{"formula": "(100)-oriented Si0.5Ge0.5 with a 2×1 surface whose dimer atoms each carry one H", "case": "etch step (*Ge)(*GeH)(*Si)SiH + H2O2(g) → (*Ge)(*GeH)SiH(OH) + *Si(OH) (H2O2 breaking the Si-Si back bond), Si site with initial bond lengths Si–H 1.49 Å, Si–Si 2.36 Å, Si–Ge 2.40 and 2.45 Å, cleavage of the 2.36 Å bond, 1.22 nm² surface cell", "xc": "rev-vdW-DF2//r2SCAN+rVV10", "remark": "not checked against measurements; one random arrangement of the alloy", "reaction energy (from the separated reactants to the product) [eV]": -3.98}